Calculated properties

bromellite (BeO), titanium replacing beryllium
functional: r²SCAN
remark: the spin is unsure
on-site magnetic moment of Ti in the 0 charge state, integrated over the PAW sphere: 1.66 Bohr magnetons
on-site magnetic moment of Ti in the -1 charge state, integrated over the PAW sphere: 2.02 Bohr magnetons